WS2: monolayer WS2 with 4 O added and 1 S removed, structure da6f5a by PBEsol -> net change in energy since the start -1.00 eV
polar orthorhombic HfO$_{2}$ in the −2 charge state with 2 Hf removed and 1 La, 1 O and 1 Ta added (configuration 144295) by r2SCAN -> net change in energy since the start -0.08 eV
MoSe2: monolayer MoSe2 with 3 O and 1 H added, and 1 Se removed, structure 0e8b10 by r2SCAN -> net change in energy since the start -5.06 eV
Si: silicon with 1 C, 2 O and 1 H added, and 1 Si removed, structure 2ef17a by PBEsol -> net change in energy since the start 1.15 eV
Al2O3: α-Al2O3 with 1 Hf and 1 Mg added, and 3 Al removed, in charge state −1, structure 418f0e by PBEsol -> net change in energy since the start 0.12 eV
InP: InP with 2 N added, and 2 In and 1 P removed, structure 3cb747 by PBEsol -> net change in energy since the start -0.08 eV
GaN: GaN with 1 F, 1 N and 1 Si added, and 1 Ga removed, structure c17626 by PBEsol -> net change in energy since the start -1.22 eV
SiC: 4H-SiC with 2 Al and 1 C added, and 3 Si removed, in charge state −2, structure f1a69f by PBEsol -> net change in energy since the start -0.06 eV
SiO2: α-quartz with 1 O and 1 H added, in charge state +1, structure c574ab by PBEsol -> net change in energy since the start 0.12 eV
ZrO2: monoclinic ZrO2 with 1 N, 1 Ti and 1 H added, and 1 Zr removed, in charge state −2, structure 9dc552 by PBEsol -> net change in energy since the start -2.29 eV
MoS2: monolayer MoS2 with 3 O and 1 Si added, structure a3b150 by PBEsol -> net change in energy since the start 0.51 eV
Ge: germanium with 1 B and 1 N added, and 3 Ge removed, in charge state −1, structure 4b4f67 by r2SCAN -> net change in energy since the start -0.01 eV
AlN: AlN with 2 C and 1 H added, structure 24d66e by r2SCAN -> net change in energy since the start -4.80 eV
Cu: the Cu(111) surface with 3 O added, structure f349f3 by PBEsol -> net change in energy since the start 0.62 eV
WSe2: monolayer WSe2 with 2 Nb added, and 1 Se and 2 W removed, structure f5fe5d by PBEsol -> net change in energy since the start -3.51 eV
C: diamond with 1 S, 2 Si and 1 H added, and 3 C removed, in charge state −1, structure dd04f1 by PBEsol -> net change in energy since the start -6.16 eV